DFT results

formula & system & method & remark & result \\
\hline
amorphous In-Ga-Zn oxide (In:Ga:Zn = 1:2:1) & O atom (of a hydroxyl; neighbours Ga at 1.87 Å (which has 4 O), Zn at 2.28 Å (3 O), In at 2.41 Å (6 O); H at 0.973 Å; 0.97 Å from the defect) at interstitial H (charge -1; as a hydroxyl; nearest metals Zn at 2.2 Å, Ga at 2.2 Å, In at 2.7 Å, Zn at 2.8 Å and Ga at 3.1 Å) & HSE06 on r²SCAN geometries & such values missed their lab check; a learned potential made the glass; metals trap two of the electrons, and in HSE06 such forms are almost never as stable as charge +1; the sign means little, as η is near 1 & ¹⁷O QCC (C_Q) 6.24 MHz; electric-field-gradient (EFG) asymmetry η 0.80 \\
amorphous phase of In-Ga-Zn-O with 5:1:6 cation stoichiometry & O atom (of a hydroxyl; neighbours Zn at 2.07 Å (which has 4 O), In at 2.22 Å (6 O), In at 2.35 Å (6 O); H at 1.016 Å; 1.02 Å from the defect) at interstitial H (charge -1; as a hydroxyl; nearest metals Zn at 2.2 Å, Zn at 2.4 Å, In at 2.5 Å, Zn at 2.7 Å and In at 2.7 Å) & HSE06 on r²SCAN geometries & such values missed their lab check; a learned potential made the glass; it may ionize in a larger cell; metals trap two of the electrons, and in HSE06 such forms are almost never as stable as charge +1 & ¹⁷O QCC (C_Q) 3.53 MHz; electric-field-gradient (EFG) asymmetry η 0.66 \\
InGaZnO$_4$ in a low-density amorphous state at 5.24 g/cm³ & O atom (bonded to 2 In and 2 Zn; 2.87 Å from the defect) at an O vacancy holding one H (charge -1; as H on metal; the missing O was bonded to 2 In and 1 Zn; nearest metals In at 1.5 Å, In at 1.8 Å, Zn at 2.1 Å, Ga at 3.3 Å and Zn at 3.5 Å) & DFT-r2SCAN & such values missed their lab check; a learned potential made the glass; it may ionize in a larger cell; metals trap two of the electrons, and in HSE06 such forms are almost never as stable as charge +1 & ¹⁷O QCC (C_Q) -1.27 MHz; electric-field-gradient (EFG) asymmetry η 0.66 \\
amorphous phase of In-Ga-Zn-O with 2:1:3 cation stoichiometry & O atom (bonded to 1 In, 1 Ga and 2 Zn; to 1 Ga and 2 Zn without the defect; 2.64 Å from the defect) at two interstitial H from a split H2 (charge 0; as one H on metal and a hydroxyl; the metals nearest to either H are Zn at 1.7 Å, Zn at 1.8 Å, Zn at 2.2 Å, In at 2.6 Å and In at 2.8 Å) & DFT-r2SCAN & such values missed their lab check; a learned potential made the glass & ¹⁷O QCC (C_Q) -1.98 MHz; electric-field-gradient (EFG) asymmetry η 0.49 \\
a-InZnO (In:Zn = 1:1) & O atom (bonded to 2 In and 2 Zn; 3.59 Å from the defect) at an O vacancy (charge +2; the missing O was bonded to 2 In and 2 Zn; nearest metals Zn at 2.1 Å, Zn at 2.2 Å, In at 2.3 Å, In at 2.8 Å and In at 3.3 Å) & HSE06 on r²SCAN geometries & such values missed their lab check; a learned potential made the glass & ¹⁷O QCC (C_Q) 3.80 MHz \\
amorphous In-Ga-Zn oxide (In:Ga:Zn = 1:3:2) & O atom (bonded to 1 In and 2 Ga; 2.75 Å from the defect) at an O vacancy (charge 0; the missing O was bonded to 2 Ga and 2 Zn; nearest metals Zn at 1.5 Å, Ga at 1.5 Å, Zn at 2.3 Å, Ga at 2.3 Å and Ga at 3.5 Å) & LAK on r²SCAN geometries & such values missed their lab check; a learned potential made the glass & ¹⁷O QCC (C_Q) 4.50 MHz \\
amorphous In-Zn oxide (In:Zn = 5:1) & O atom (bonded to 4 In at 2.08 to 2.53 Å), defect-free, quenched sample 6 & r²SCAN with semicore states & such values missed their lab check; a learned potential made the glass & ¹⁷O QCC (C_Q) 3.18 MHz \\
a-InGaO (In:Ga = 3:1) & O atom (bonded to 2 In and 1 Ga at 1.87 to 2.16 Å), pristine, quenched model 8 & LAK on r²SCAN geometries & such values missed their lab check; a learned potential made the glass & ¹⁷O QCC (C_Q) 3.93 MHz \\